Calculated properties

According to r2SCAN+U, Ba2CrWO6 (I4/mmm) has a computed energy band gap of 0.8 eV.
At the GW (G0W0 from r2SCAN) level, AgInTe₄Zn₂ (I-42m, #121) shows a computed energy band gap of 1.6 eV.
At the HSE06 level, AlPSe (P21/m) shows a computed energy band gap of 1.6 eV.
At the r2SCAN+U level, CuFe₄La₃O₁₅Sr₂ (R-3m, #166) shows a computed energy band gap of 0.0 eV.
At the HSE06 level, BeSe₂Zn (P3m1, #156) shows a computed energy band gap of 3.4 eV.
According to r2SCAN, Pt₇Rh₅ (P-1, #2) has a computed energy band gap of 0.0 eV.
At the HSE06 level, CeMgCl6 (C2/m) shows a computed energy band gap of 2.8 eV.
According to HSE06, CeH₂I₄Y (P-6m2, #187) has a computed energy band gap of 3.5 eV.
At the r2SCAN level, Cu₂PtSr₂ (Immm, #71) shows a computed energy band gap of 0.0 eV.
At the r2SCAN+rVV10 level, FrLiMgTe₂ (I-4m2, #119) shows a computed energy band gap of 2.9 eV.
According to r2SCAN, SiZr₃ (I4/mmm, #139) has a computed energy band gap of 0.0 eV. Measurements on SiZr3 (Ti3P type, P42/n) find a band gap of 0 eV (a metal, no gap).
At the r2SCAN level, CuIn₄Sc₅ (P4/mmm, #123) shows a computed energy band gap of 0.0 eV.
At the HSE06 level, O₁₃P₃Sb₃ (P2₁/m, #11) shows a computed energy band gap of 2.5 eV.
At the HSE06 level, Ag₂GePdSe₄ (I-4, #82) shows a computed energy band gap of 0.0 eV.
According to HSE06, NaBS2O8 (P2/c) has a computed energy band gap of 8.2 eV.
At the GW (G0W0 from r2SCAN) level, Ga₂O₇SiSr₂ (P2₁, #4) shows a computed energy band gap of 6.4 eV.